Simulation summary

the gas-phase reaction Si(CH3)3(NHSi(CH3)3) + cyclo[CH2SiH2CH2SiH2] → Si(CH3)3(CH2SiH2CH2SiH2NHSi(CH3)3), second reactant: a molecular model of a carbosilane ring of two Si; surface modeled: a low-k organosilicate by PW6B95-D3(BJ)//ωB97X-D3(BJ) (remark: not checked against measurements) → ΔrH(298 K) -87.4 kJ/mol
gas-phase reaction Ta(CH3O)5 → TaH(CH3O)4 + HCHO by PBE0-D3(BJ) (remark: not checked against measurements) → ΔrH(298 K) 219.2 kJ/mol, ΔrS at 298 K, 1 bar 156 J/(mol K)